Task: estimate the r2SCAN result for AuIrLaSn2 in No. 11.
Answer: permittivity at 633 nm (ε1) -1.4 and permittivity at 633 nm (ε2) 13

Q: What does r2SCAN+rVV10 give for Sr2NiGe in R3m?
A: The plasma frequency is 2.89 eV, the rms Fermi velocity is 3.40 ×10⁵ m/s, the resistivity times mean free path is 24.3 ×10⁻¹⁶ Ω m², the lowest plasma frequency is 1.03 eV, the highest plasma frequency is 3.47 eV and the resistivity times mean free path along best axis is 17.5 ×10⁻¹⁶ Ω m².

Q: What does r2SCAN give for U2Pd2Sn in P4/mbm?
A: The field gradient Vzz (Pd) is 10.8 ×10²¹ V/m², the field gradient's asymmetry (Pd) is 0.36, the quadrupole coupling size (Pd) is 172 MHz, the highest NQR line (Pd) is 50.3 MHz, the field gradient Vzz (Sn) is 5.63 ×10²¹ V/m² and the field gradient's asymmetry (Sn) is 0.00.

Task: estimate the r2SCAN+rVV10 result for C10H10CdCl2N2S2 in No. 43.
Answer: nearest neighbours (N–H) 1.03 Å, nearest neighbours (H–C) 1.08 Å, nearest neighbours (N–C) 1.35 Å, nearest neighbours (C–S) 1.72 Å, nearest neighbours (H–Cl) 2.20 Å and nearest neighbours (Cd–Cl) 2.50 Å

Task: estimate the r2SCAN result for Pt3ZnSi5 in C2/c.
Answer: width of hyperbolic range 0.00 eV and mean interband ε2 from 800 to 2500 nm 27

Q: What does r2SCAN give for Al2Cu8Ga in No. 12?
A: The elastic constant (C11) is 242 GPa, the elastic constant (C12) is 132 GPa, the elastic constant (C13) is 69.3 GPa, the elastic constant (C22) is 183 GPa, the elastic constant (C23) is 128 GPa and the elastic constant (C33) is 248 GPa.

Task: estimate the r2SCAN result for SrZn(OH)4·H2O in No. 2.
Answer: elastic constant (C44) 10.3 GPa, elastic constant (C55) 13.9 GPa, elastic constant (C66) 16.2 GPa, elastic constant (C14) 1.1 GPa, elastic constant (C15) 1.6 GPa and elastic constant (C16) -0.2 GPa

Q: What does r2SCAN+rVV10 shifted to the HSE06 gap give for Ba4S10Zr3 in No. 139?
A: The refractive index at long wavelengths is 2.68, the electronic permittivity is 7.21, the refractive index at 589 nm is 3.19, the birefringence at long wavelengths is 0.009, the birefringence at 589 nm is 0.062 and the onset of direct absorption at 1 per μm is 1.95 eV.

Task: estimate the r2SCAN result for CaHfNi2Al4 in Amm2.
Answer: interband ε2 (3 eV) 13 and interband ε2 (5 eV) 8.9

Task: estimate the r2SCAN result for PdS4Ti2 in No. 12 (remark: metallic, and in good metals electrons carry most of the heat).
Answer: electronic thermal conductivity by Wiedemann Franz at 300 K 8.8 W/(m K), bulk over shear modulus 2.40, longitudinal sound speed 5.50 km/s, transverse sound speed 2.84 km/s, mean sound speed 3.18 km/s, Debye temperature 366 K and minimum lattice thermal conductivity 0.93 W/(m K)

Task: estimate the r2SCAN result for Cu3Sb2 in Ibam.
Answer: nearest neighbours (Cu–Cu) 2.54 Å and nearest neighbours (Cu–Sb) 2.61 Å

Task: estimate the r2SCAN result for AlCaNi in No. 57.
Answer: width of hyperbolic range 0.00 eV and mean interband ε2 from 800 to 2500 nm 35

Q: What does r2SCAN+rVV10 give for Bi2Cs3NdTe6 in No. 12?
A: The hole mass (along b) is 0.87 m_e, the hole mass (at 2° from a) is 0.92 m_e and the hole mass (at 2° from the normal to the ab plane) is 4.7 m_e.

Task: estimate the r2SCAN result for Ba2Cu2Mg3 in No. 12.
Answer: states at the Fermi level 0.60 per eV per atom

Task: estimate the r2SCAN shifted to the HSE06 gap result for BiFO2Sn in No. 11.
Answer: onset of direct absorption at 1 per μm 3.07 eV, computed onset above band gap 0.46 eV, onset of direct absorption at 10 per μm 3.48 eV, direct absorption at 589 nm 0.00 per μm and efficiency of an ideal solar cell 0.5 μm thick by direct absorption 3.0 %

Q: What does r2SCAN shifted to the HSE06 gap give for La2MgTiO6 (lanthanum magnesium titanate) in No. 12?
A: The refractive index at long wavelengths is 2.12, the electronic permittivity is 4.50, the refractive index at 589 nm is 2.17, the birefringence at long wavelengths is 0.047, the birefringence at 589 nm is 0.049 and the Abbe number is 32.